crystal & space group & case & functional & remark & electron affinity [eV] \\
\hline
AgBSe₂ & - & Al-for-B substitution in a sheet, 1 out of 8 & hybrid DFT (HSE06) & doubtful & 3.61 \\
KScSe₂ (112̄0) & R3̄m & 7.9 Å slab & DFT-PBEsol & - & 2.87 \\
LuScO₃ (100) & Pnma & 8.4 Å slab & HSE12 & - & 2.17 \\
PbSbO₂I (010) & P2₁/m & 10.6 Å slab & DFT-PBEsol & - & 3.17 \\